Task: estimate the r2SCAN+rVV10 with HSE06 band edges result for rhombohedral RbHoS$_2$(11$\bar{2}$0) on top of orthorhombic GeSe(100) (remark: 4f levels left out).
Answer: valence band lineup (RbHoS$_2$ measured from GeSe) -1.42 eV and conduction band lineup (RbHoS$_2$ measured from GeSe) 0.406 eV

Q: What does r2SCAN+rVV10 with HSE06 band edges give for cubic PbS(100) on top of monoclinic Ga$_4$GeO$_8$(001)?
A: The valence band lineup (PbS measured from Ga$_4$GeO$_8$) is 3.32 eV and the conduction band lineup (PbS measured from Ga$_4$GeO$_8$) is -0.489 eV.

Q: What does r2SCAN+rVV10 with HSE06 band edges give for cubic SrTiO$_3$(100) on top of orthorhombic Sr$_3$Sn$_2$O$_7$(100)?
A: The valence band lineup (SrTiO$_3$ measured from Sr$_3$Sn$_2$O$_7$) is 0.387 eV and the conduction band lineup (SrTiO$_3$ measured from Sr$_3$Sn$_2$O$_7$) is -0.408 eV.

Q: What does r2SCAN+rVV10 with HSE06 band edges give for hexagonal CuScO$_2$(11$\bar{2}$2) on top of cubic Ge(110), lattice match 2?
A: The valence band lineup (CuScO$_2$ measured from Ge) is -1.61 eV and the conduction band lineup (CuScO$_2$ measured from Ge) is 1.37 eV.

Q: What does r2SCAN+rVV10 with HSE06 band edges give for wurtz-stannite Cu$_2$HgSiSe$_4$(010) on top of enargite-type Cu$_3$PSe$_4$(010)?
A: The valence band lineup (Cu$_2$HgSiSe$_4$ measured from Cu$_3$PSe$_4$) is -0.318 eV and the conduction band lineup (Cu$_2$HgSiSe$_4$ measured from Cu$_3$PSe$_4$) is -0.350 eV.

Task: estimate the r2SCAN+rVV10 with HSE06 band edges result for cubic InP(110) on top of orthorhombic LaYO$_3$(100).
Answer: valence band lineup (InP measured from LaYO$_3$) 2.07 eV and conduction band lineup (InP measured from LaYO$_3$) -2.90 eV

Q: What does r2SCAN+rVV10 with HSE06 band edges give for Fm-3m PbSe(100) on C2/m Ga4GeO8(001), fit 3?
A: The valence band lineup (PbSe measured from Ga$_4$GeO$_8$) is 3.69 eV and the conduction band lineup (PbSe measured from Ga$_4$GeO$_8$) is -0.252 eV.

Task: estimate the r2SCAN+rVV10 with HSE06 band edges result for rhombohedral Ba$_2$PCl(01$\bar{1}$2) on top of cubic SiC$_2$N$_4$(111), lattice match 3.
Answer: valence band lineup (Ba$_2$PCl measured from SiC$_2$N$_4$) 3.12 eV and conduction band lineup (Ba$_2$PCl measured from SiC$_2$N$_4$) -0.631 eV

Q: What does r2SCAN+rVV10 with HSE06 band edges give for hexagonal Ba$_4$Ta$_2$O$_9$(0001) on top of hexagonal AlN(0001)A?
A: The valence band lineup (Ba$_4$Ta$_2$O$_9$ measured from AlN) is -1.95 eV and the conduction band lineup (Ba$_4$Ta$_2$O$_9$ measured from AlN) is -2.00 eV.

Q: What does r2SCAN+rVV10 with HSE06 band edges give for Pnma Ca3AsN(110) on P63/mmc MoSe2(0001)?
A: The valence band lineup (Ca$_3$AsN measured from MoSe$_2$) is 1.03 eV and the conduction band lineup (Ca$_3$AsN measured from MoSe$_2$) is 1.26 eV.

Task: estimate the r2SCAN+rVV10 with HSE06 band edges result for trigonal HfSe$_2$(0001) on top of orthorhombic BaZnOS(010).
Answer: valence band lineup (HfSe$_2$ measured from BaZnOS) 0.427 eV and conduction band lineup (HfSe$_2$ measured from BaZnOS) -1.95 eV

Task: estimate the r2SCAN+rVV10 with HSE06 band edges result for trigonal Sm$_2$O$_2$Se(01$\bar{1}$1) on top of cubic GaAs(110) (remark: 4f levels left out).
Answer: valence band lineup (Sm$_2$O$_2$Se measured from GaAs) -1.26 eV and conduction band lineup (Sm$_2$O$_2$Se measured from GaAs) 0.409 eV

Q: What does r2SCAN+rVV10 with HSE06 band edges give for loellingite FeAs$_2$(010) on top of hexagonal CdS(10$\bar{1}$0)?
A: The valence band lineup (FeAs$_2$ measured from CdS) is 0.979 eV and the conduction band lineup (FeAs$_2$ measured from CdS) is 0.111 eV.

Q: What does r2SCAN+rVV10 with HSE06 band edges give for cubic Mg$_2$Ge(111) on top of rhombohedral InGaZnO$_4$(11$\bar{2}$0)?
A: The valence band lineup (Mg$_2$Ge measured from InGaZnO$_4$) is 3.04 eV and the conduction band lineup (Mg$_2$Ge measured from InGaZnO$_4$) is 0.472 eV.

Q: What does r2SCAN+rVV10 with HSE06 band edges give for monoclinic Ba$_3$P$_{14}$(010) on top of cubic NaF(100)?
A: The valence band lineup (Ba$_3$P$_{14}$ measured from NaF) is 3.85 eV and the conduction band lineup (Ba$_3$P$_{14}$ measured from NaF) is -2.55 eV.

Task: estimate the r2SCAN+rVV10 with HSE06 band edges result for PbFCl-type NdSF(001) on top of cubic BaSnO$_3$(110), lattice match 2 (remark: 4f levels left out).
Answer: valence band lineup (NdSF measured from BaSnO$_3$) 2.35 eV and conduction band lineup (NdSF measured from BaSnO$_3$) 1.82 eV